DFT results

r²SCAN+rVV10 predicts that the (0001) facet of PbSb2Te4 (space group R-3m) (terminated by Te over Sb, from the bulk band edges) has an electron affinity of 4.33 eV. r²SCAN+rVV10 with HSE06 band edges gives Bi_i in BaMg5Bi4 (space group P-3m1) (in the growth that favours it most) a formation energy with Fermi level in mid gap of 1.79 eV. r²SCAN with HSE06 band edges gives Pt on Sm's site in BaSm2PtO5 (space group P4/mbm) (remark: further charges may be stable; 4f levels left out) a transition level above valence band (-1/-2) of 2.23 eV, a transition level below conduction band (-1/-2) of 1.67 eV, a transition level above valence band (-2/-3) of 2.58 eV and a transition level below conduction band (-2/-3) of 1.31 eV. hybrid DFT (HSE06) gives the random-alloy phase of GaxB1−xP (x = 0.969) (space group F-43m) a gaps to the conduction edge at other points (L) of 2.52 eV.